DFT results

r2SCAN+rVV10 predicts that a (111)-oriented CaTiO$_3$/CaHfO$_3$ perovskite superlattice (Pc phase at zero stress, repeating sequence of 2 and 2 cation layers) (remark: not checked against measurements) has a greatest distance of any O atom from its ideal site of 0.66 angstrom.
r2SCAN+rVV10 gives Ca-substituted perovskite SrTiO$_3$ (4 Ca on Sr sites per 8 formula units) (fully strained (111) epitaxial film on SrRuO$_3$, one quasi-random configuration, SG P1) (remark: not checked against measurements) a greatest distance of any O atom from its ideal site of 0.40 angstrom.
r2SCAN+rVV10 predicts that Cd-substituted perovskite BaZrO$_3$ (1 Cd on Ba sites per 8 formula units) (zero stress, Pm) (remark: not checked against measurements) has a greatest distance of any O atom from its ideal site of 0.54 angstrom.
r2SCAN+rVV10 gives anatase TiO2 with 2 La for Ti and 1 W for Ti in 16 formula units (lowest arrangement found, stress-free, space group P1) (remark: not checked against measurements) a greatest distance of any O atom from its ideal site of 0.91 angstrom.
r2SCAN+rVV10 predicts that perovskite SrZrO$_3$ with 1 Mg substituting for Zr and 1 O vacancy per 8 formula units (most stable of the configurations tested, unstressed, P1 space group) (remark: not checked against measurements) has a greatest distance of any O atom from its ideal site of 0.51 angstrom.